{"formula": "In-Ga-O in the amorphous phase (In:Ga at. ratio 2:1)", "case": "O atom (bonded to 4 In; 2.80 Å from the defect) at interstitial H (charge -1; as a hydroxyl; nearest metals Ga at 2.5 Å, In at 2.6 Å, In at 2.7 Å, Ga at 2.8 Å and In at 3.5 Å)", "xc": "HSE06 on r2SCAN geometries", "remark": "such values missed their lab check; a learned potential made the glass; it may ionize in a larger cell; metals trap two of the electrons, and in HSE06 such forms are almost never as stable as charge +1", "NQCC C_Q for ¹⁷O [MHz]": 3.74}
{"formula": "short-circuited Mo(110)/Pca2_1-Hf₀.₅Zr₀.₅O₂(001)/Mo(110) heterostructure", "case": "8 cation planes thick, ordered alloy, bcc Mo strained to fit the film, abrupt single-domain model, polarization relative to cubic fluorite, Nb replacing the metal in the top electrode's first plane, P pointing toward the top interface", "xc": "TASK on r2SCAN+rVV10 geometries", "remark": "not checked against measurements", "ΔΦB,n,top relative to the unmodified interface [eV]": -0.38}
{"formula": "ZB ZnS containing 25% calcium (cation basis)", "case": "fully relaxed, single Zn₃₆Ca₁₂S₄₈ SQS", "xc": "DFT (r2SCAN)", "remark": "not checked against measurements", "lattice parameter a [Å]": 5.596}
{"formula": "hydrogen-passivated germanium (110) surface outside the reaction site", "case": "reaction Si2Cl6(g) → Si2Cl5* + Cl* (dissociative adsorption) at two bonded surface atoms (bare Ge and bare Ge), slab model with a 1.36 nm² lateral cell", "xc": "transition-state theory on HSE06-D3(BJ)//r2SCAN+rVV10", "remark": "r2SCAN+rVV10 missed its lab check on barriers", "log₁₀ of the rate of crossing the barrier from the gas, per free site, in s⁻¹, at p = 1 Torr and T = 300 °C": 0.4, "log₁₀ of the rate of crossing the barrier from the gas, per free site, in s⁻¹, at p = 1 Torr and T = 400 °C": 0.4, "log₁₀ of the rate of crossing the barrier from the gas, per free site, in s⁻¹, at p = 1 Torr and T = 500 °C": 0.4, "log k (base 10, s⁻¹) referenced to the adsorbed state, T = 300 °C": 7.3, "log k (base 10, s⁻¹) referenced to the adsorbed state, T = 400 °C": 8.0, "log k (base 10, s⁻¹) referenced to the adsorbed state, T = 500 °C": 8.5}
{"formula": "HfO₂/SiO₂/Si(110)", "case": "interstitial H (charge -1; 0.6 Å into the amorphous SiO2 from the SiO2/HfO2 interface nearest the channel's lower face; nearest its centre are H at 0.0 Å, Hf at 2.0 Å and O at 2.2 Å) in a stack", "xc": "PBEsol on HSE06 geometries", "remark": "atoms' shifts narrowly missed their lab check; one small model of the interface", "initial-state contribution to the defect-induced O 1s binding-energy shift of an atom 2.8 Å from the defect's center [eV]": -0.55, "initial-state contribution to the defect-induced O 1s binding-energy shift of an atom 2.9 Å from the defect's center [eV]": -0.48, "defect-induced ΔEB(O 1s) (initial state, averaged over 2 atoms 3.1 Å from the defect center) [eV]": -0.26, "defect-induced O 1s XPS binding energy shift in the initial-state approximation for the one atom of the lower-valued of 2 types located 3.2 Å from the center of the defect [eV]": -0.36, "initial-state O 1s BE shift due to the defect for the atom with the higher of 2 distinct values 3.2 Å from its center [eV]": -0.26, "initial-state contribution to the defect-induced Si 2p binding-energy shift of an atom 3.4 Å from the defect's center [eV]": -0.39}
{"formula": "In-Zn-O in the amorphous phase (In:Zn at. ratio 1:1)", "case": "O atom (neighbours Zn at 2.03 Å (which has 4 O), In at 2.18 Å (4 O), In at 2.42 Å (5 O), In at 2.42 Å (6 O); 2.07 Å from the defect) at an O vacancy (charge +2; the missing O was bonded to 1 In and 2 Zn; nearest metals Zn at 2.0 Å, Zn at 2.1 Å, In at 2.2 Å, Zn at 3.4 Å and Zn at 3.6 Å), broadened by 1 eV, energy scale aligned to the experimental peak of ZnO", "xc": "r2SCAN with a full core hole", "remark": "such values missed their lab check; a learned potential made the glass", "photon energy at which the O K-edge absorption cross section first reaches 0.25 Mb [eV]": 530.22, "spectral centroid Ec of the oxygen K-edge absorption in the range 528 to 548 eV [eV]": 537.74, "photon energy of the 1st of 2 absorption maxima at the oxygen K edge [eV]": 532.9, "O K-edge absorption peak energy (2nd of 2 peaks) [eV]": 538.3}
{"formula": "Si(100)-2×1 with the dangling bond of every dimer atom saturated by one H", "case": "etch step (*Si)2SiBr2 → the surface without it + SiBr2(g) (SiBr2 leaving; once the site has reacted with 1 HBr), simulation box with 1.18 nm² in-plane area", "xc": "r2SCAN+rVV10", "remark": "the saddle covers only part of the step; so low a frequency is only rough", "lower limit for the imaginary reaction-coordinate frequency of the activated complex [cm-1]": 124}
{"formula": "N2 Ta1 Ti1", "sg": "I4₁/amd", "case": "Si diffusing interstitially, ordered phase of the alloy", "xc": "DFT (r2SCAN)", "net atomic charge of Si from Bader analysis, lowest-energy state [e]": -0.19, "magnetic moment of Si in the lowest-energy state [μ_B]": 0, "ΔV_rel (ground state) [Å^3]": 24.3, "minimum Si-N distance in the ground state [Å]": 1.69}
{"formula": "GaAlSb2", "sg": "P-4m2", "case": "Ru on Ga's site, an ordered alloy", "xc": "r2SCAN+rVV10", "remark": "the spin is unsure", "unpaired electron count at charge +1": 0.0, "unpaired electron count at charge 0": 1, "Ru local moment for q = 0 (PAW sphere) [μ_B]": 0.58}
{"formula": "the gas-phase dissociative electron attachment e⁻ + NbF5(NMe3) → NbF4(NMe3) + F⁻", "xc": "r2SCAN-D4//ωB97X-D3(BJ)", "remark": "not checked against measurements", "minimum energy thermochemically required for the reaction at 0 K [eV]": 2.34}
{"formula": "ZnTe", "sg": "F-43m", "case": "Ir on Zn's site", "xc": "r2SCAN+rVV10", "remark": "this charge state isn't settled", "nearest-neighbour distance dNN of Ir (neighbour: Te), charge +1 [Å]": 2.57, "off-center displacement of Ir (charge state +1) [Å]": 0.24, "nearest-neighbour distance dNN of Ir (neighbour: Te), charge 0 [Å]": 2.63, "off-center displacement of Ir (charge state 0) [Å]": 0.05}
{"formula": "missing O atom near the interface of noncrystalline SiO₂ with the β-Ga₂O₃(010) surface", "case": "5.3 Å into the β-Ga2O3 from interface 1, at a site bonded to 3 Ga, Fermi level at the VBM of β-Ga2O3, against O2 molecules", "xc": "HISS", "remark": "one site in one model; not checked against measurements", "formation energy (q = +2) [eV]": -2.16, "formation energy (q = +1) [eV]": 1.81, "formation energy (q = 0) [eV]": 5.03}
{"formula": "amorphous mixed oxide of indium, gallium and zinc in the atomic proportions 1:4:1", "case": "Ga atom (with a share of the trapped electrons; neighbours O at 1.88, 1.95 and 1.97 Å; nearest metal In at 2.91 Å; 1.35 Å from the defect) at an O vacancy with one H 2.6 Å away (charge -1; as H on metal; the missing O was bonded to 1 In and 2 Ga; the metals nearest to the vacant site are Ga at 1.4 Å, In at 1.9 Å, Ga at 2.1 Å, Zn at 3.1 Å and Ga at 3.4 Å)", "xc": "DFT (r2SCAN)", "remark": "a learned potential made the glass; metals trap two of the electrons, and in HSE06 such forms are almost never as stable as charge +1", "excess s-electron population in the atomic sphere over that of the same atom in the absence of the defect": 0.14}
{"formula": "a-Ta₂O₅", "case": "reaction Ta-O + HBr → Ta-Br + H-O of one molecule with one Ta-O bond, for one representative 1.81 Å Ta–O bond, attacked Ta coordinated by 5 O, leaving O by 2 Ta, Ta–O–Ta angle 141°", "xc": "PBE0-D3(BJ) on r2SCAN+rVV10 geometries", "remark": "a learned potential made the glass", "calculated E_LUMO − E_HOMO at Γ for the starting cell without the molecule [eV]": 5.52}
{"formula": "[Cd(H₃SiO₄)₂(H₂O)₄](aq)", "case": "octahedral, singlet, ligand bound by 2 O, protonated at O ×6; ligand, in any protonation state: silicate", "xc": "ωB97M-V/SMD//B3LYP-D4 with 12 explicit outer waters", "net intrinsic atomic orbital charge of the outer-sphere water molecules [e]": 0.10}
{"formula": "Si₀.₅Ge₀.₅(001)-(2×1) at the Si in-plane lattice parameter (ε = −2.0%), otherwise clean", "case": "reaction GaCH3* → Ga* + CH3* (decomposition of an adsorbed fragment; the group's CH3 moves to a surface Ge atom that is two bonds from its site) bridging the two atoms of one dimer (Si and Si), slab model with a 2.36 nm² lateral cell", "xc": "r2SCAN+rVV10", "remark": "one random arrangement of the alloy; the surface rearranged as it relaxed", "d(C–Ge) at the TS (bond formed) [Å]": 2.49, "d(Ga–C) at the TS (bond cleaved) [Å]": 2.16, "lower bound on the size of the imaginary frequency along the reaction coordinate at the TS [cm-1]": 224}